{"formula": "monoclinic NbMnSi2", "sg": "P2_1, no. 4", "xc": "LDA", "density of states within about 0.2 eV of the Fermi energy [states/eV per atom]": 0.768, "spin polarisation in the vicinity of the Fermi level [%]": -8.24, "maximum atom-resolved spin moment [Bohr magnetons]": 0.650}
{"formula": "tetragonal BiAuCs2I6", "sg": "P4/mmm, no. 123", "xc": "revTPSS", "remark": "doubtful", "density of states within about 0.2 eV of the Fermi energy [states/eV per atom]": 0.165}
{"formula": "hexagonal caesium", "sg": "P6_3/mmc, no. 194", "xc": "r2SCAN", "density of states within about 0.2 eV of the Fermi energy [states/eV per atom]": 1.149, "⟨v_F⟩ [10⁵ m/s]": 6.042, "structural energy difference ΔE relative to the bcc phase [meV atom⁻¹]": 5.14}
{"formula": "TaWN2", "sg": "P-3m1", "xc": "LDA", "density of states within about 0.2 eV of the Fermi energy [states/eV per atom]": 0.405, "⟨v_F⟩ [10⁵ m/s]": 6.079}
{"formula": "NbP", "sg": "P-6m2", "xc": "PBEsol", "remark": "doubtful", "density of states within about 0.2 eV of the Fermi energy [states/eV per atom]": 0.262}
{"formula": "HfNb2CN2", "sg": "I4mm", "xc": "r2SCAN", "density of states within about 0.2 eV of the Fermi energy [states/eV per atom]": 0.284}
{"formula": "orthorhombic Sn4Pt", "sg": "Ccce, no. 68", "case": "biaxial ε_∥ = +0.5%, (001) plane", "xc": "PBEsol", "density of states within about 0.2 eV of the Fermi energy [states/eV per atom]": 0.328, "energy difference ΔE with respect to the unstrained lattice [meV atom⁻¹]": 0.283, "average in-plane stress (tensile positive) [GPa]": 0.606}
{"formula": "zirconium(IV) telluride", "case": "sheet, uniaxial strain ε_xx = -0.5%, x ∥ shortest lattice vector", "xc": "LDA", "density of states within about 0.2 eV of the Fermi energy [states/eV per atom]": 0.317, "energy difference ΔE with respect to the unstrained lattice [meV atom⁻¹]": 0.109, "2D uniaxial stress σ (positive in tension) [N/m]": -0.260}
{"formula": "tetragonal CoCuYP2", "sg": "I-4m2, no. 119", "case": "-4.5% [001] uniaxial strain", "xc": "LDA", "density of states within about 0.2 eV of the Fermi energy [states/eV per atom]": 0.357, "energy difference ΔE with respect to the unstrained lattice [meV atom⁻¹]": 17.49, "σ_uniaxial (tensile > 0) [GPa]": -9.014}
{"formula": "hexagonal Li3Ag", "sg": "P6_3/mmc, no. 194", "xc": "PBE", "remark": "doubtful", "density of states within about 0.2 eV of the Fermi energy [states/eV per atom]": 0.388}
{"formula": "hexagonal Pt6GeSi2", "sg": "P-6, no. 174", "case": "+2% [0001] uniaxial strain", "xc": "SCAN", "density of states within about 0.2 eV of the Fermi energy [states/eV per atom]": 0.203}
{"formula": "tetragonal InPt5As", "sg": "P4/mmm, no. 123", "case": "biaxial ε_∥ = +3%, (100) plane", "xc": "r2SCAN+rVV10", "density of states within about 0.2 eV of the Fermi energy [states/eV per atom]": 0.237}
{"formula": "orthorhombic SrSbBr", "sg": "Fmmm, no. 69", "xc": "PBE", "density of states within about 0.2 eV of the Fermi energy [states/eV per atom]": 0.540}
{"formula": "tetragonal PbSb", "sg": "I-4m2, no. 119", "xc": "PBEsol", "remark": "doubtful", "density of states within about 0.2 eV of the Fermi energy [states/eV per atom]": 0.461, "⟨v_F⟩ [10⁵ m/s]": 10.16}
{"formula": "tetragonal NbYSi4", "sg": "I4/mmm, no. 139", "xc": "WC", "density of states within about 0.2 eV of the Fermi energy [states/eV per atom]": 0.576}
{"formula": "YCI", "case": "sheet", "xc": "r2SCAN", "density of states within about 0.2 eV of the Fermi energy [states/eV per atom]": 0.296}
{"formula": "orthorhombic Ti2MoZrSi4", "sg": "Pmm2, no. 25", "xc": "PBE", "density of states within about 0.2 eV of the Fermi energy [states/eV per atom]": 0.603}
{"formula": "monoclinic Co3Ru3MoW", "sg": "Pm, no. 6", "xc": "LDA", "density of states within about 0.2 eV of the Fermi energy [states/eV per atom]": 0.773}
{"formula": "monoclinic PtNbTe4", "sg": "C2/m, no. 12", "xc": "vdW-DF2", "remark": "doubtful: it relaxed to a cell whose proportions differ from the given one's by over 8%", "density of states within about 0.2 eV of the Fermi energy [states/eV per atom]": 0.737}
{"formula": "tetragonal Mo4Nb", "sg": "I4/mmm, no. 139", "xc": "LDA", "remark": "doubtful", "density of states within about 0.2 eV of the Fermi energy [states/eV per atom]": 0.896}
{"formula": "TaNbO4", "sg": "Cmmm", "xc": "LDA", "density of states within about 0.2 eV of the Fermi energy [states/eV per atom]": 0.469}
{"formula": "monoclinic BiSbTe3", "sg": "Cm, no. 8", "xc": "PBE+D3(BJ)", "remark": "doubtful", "density of states within about 0.2 eV of the Fermi energy [states/eV per atom]": 0.053}
{"formula": "rhombohedral ordered Nb0.5Ta0.5C", "sg": "R-3m, no. 166", "xc": "r2SCAN", "density of states within about 0.2 eV of the Fermi energy [states/eV per atom]": 0.345}
{"formula": "orthorhombic tungsten tetraboride", "sg": "Immm, no. 71", "case": "biaxial ε_∥ = -0.75%, (001) plane", "xc": "LDA (VWN)", "density of states within about 0.2 eV of the Fermi energy [states/eV per atom]": 0.085}